DFT results

According to LDA (VWN), a (110)-oriented cubic Li<sub>2</sub>S surface (t<sub>film</sub> = 4.0 Å) (remark: doubtful: it includes the strain energy of another functional's geometry) has a surface energy of 0.6 J m-2.

According to PBEsol, a (010)-oriented Ru<sub>4</sub>CoNiAl<sub>6</sub> surface (No. 65) (t<sub>film</sub> = 6.2 Å) has a surface energy of 2.5 J m-2.

At the PET-OMat-S+D3(BJ) (machine-learned potential) level, a (111)-oriented K<sub>2</sub>PdCl<sub>6</sub> surface (No. 225) (t<sub>film</sub> = 17.2 Å) shows a surface energy of 0.2 J m-2.

At the LDA level, the (110) surface of FeNiS4 (P2/m) (8.1 Å film) (remark: doubtful) shows a surface energy of 0.7 J m-2.

At the PBE level, the (010) surface of Sc2TiSiO7 (Cm) (8.6 Å film) (remark: doubtful: it includes the strain energy of another functional's geometry) shows a surface energy of 1.1 J m-2.

At the PBE level, a (110)-oriented Cs<sub>2</sub>SnBr<sub>2</sub>I<sub>4</sub> surface (No. 44) (t<sub>film</sub> = 6.9 Å) shows a surface energy of 0.0 J m-2.

At the PBEsol level, a (001)-oriented YSc<sub>4</sub>N<sub>5</sub> surface (No. 87) (t<sub>film</sub> = 6.8 Å) shows a surface energy of 1.2 J m-2.

According to PBE, a (001)-oriented E-phase TiNiSi surface (t<sub>film</sub> = 10.5 Å) has a surface energy of 2.6 J m-2.

At the r2SCAN level, the (10-10) surface of Cr2GaC MAX phase (P63/mmc) (7.4 Å film) (remark: doubtful: it includes the strain energy of another functional's geometry) shows a surface energy of 2.2 J m-2.

According to PBEsol, the (11-20) surface of CaIn2 (P63/mmc) (4.9 Å film) has a surface energy of 0.9 J m-2.

According to PBE, the (100) surface of PtCu2 (C2/m) (4.0 Å film) has a surface energy of 1.8 J m-2.

At the PET-OMat-S (machine-learned potential) level, a (100)-oriented Sr<sub>4</sub>BiSb surface (No. 107) (t<sub>film</sub> = 5.0 Å) shows a surface energy of 0.3 J m-2.

At the LDA level, a (110)-oriented VFeCoAl surface (No. 216) (t<sub>film</sub> = 7.9 Å) shows a surface energy of 2.7 J m-2.

According to PBE, a (100)-oriented ordered GaP<sub>0.5</sub>Sb<sub>0.5</sub> surface (No. 31) (t<sub>film</sub> = 4.1 Å) has a surface energy of 0.3 J m-2.

According to MACE-MPA-0 (machine-learned potential), a (100)-oriented TiW surface (No. 65) (t<sub>film</sub> = 6.3 Å) has a surface energy of 2.5 J m-2.

At the WC level, a (100)-oriented TiNbO<sub>4</sub> surface (No. 119) (t<sub>film</sub> = 3.9 Å) (remark: doubtful: it includes the strain energy of another functional's geometry) shows a surface energy of 0.7 J m-2.

According to r2SCAN+D3(BJ), the (100) surface of HfZrCN (Pmn21) (4.8 Å film) (remark: doubtful: it includes the strain energy of another functional's geometry) has a surface energy of 3.2 J m-2.

At the PET-OMat-S+D3(BJ) (machine-learned potential) level, the (110) surface of orthorhombic CrVO4 (Cmcm) (9.2 Å film) shows a surface energy of 1.9 J m-2.

According to PET-MAD-S 1.6 (machine-learned potential), a (11-20)-oriented hcp Hf surface (No. 194) (t<sub>film</sub> = 9.6 Å) has a surface energy of 2.1 J m-2.

According to PBE, a (010)-oriented HfZrNbN<sub>3</sub> surface (No. 44) (t<sub>film</sub> = 4.5 Å) has a surface energy of 1.3 J m-2.

According to PBE, a (010)-oriented HfZrWN<sub>3</sub> surface (No. 44) (t<sub>film</sub> = 6.7 Å) has a surface energy of 1.4 J m-2.

According to MACE-MPA-0 (machine-learned potential), a (001)-oriented BiS<sub>2</sub> surface (No. 12) (t<sub>film</sub> = 4.4 Å) has a surface energy of 0.1 J m-2.

According to rSCAN, a (10-10)-oriented ordered KCl<sub>0.5</sub>Br<sub>0.5</sub> surface (No. 166) (t<sub>film</sub> = 7.6 Å) (remark: doubtful: it includes the strain energy of another functional's geometry) has a surface energy of 0.4 J m-2.

At the r2SCAN level, a (010)-oriented GaAl<sub>2</sub>P<sub>3</sub> surface (No. 44) (t<sub>film</sub> = 5.8 Å) (remark: doubtful: it includes the strain energy of another functional's geometry) shows a surface energy of 1.1 J m-2.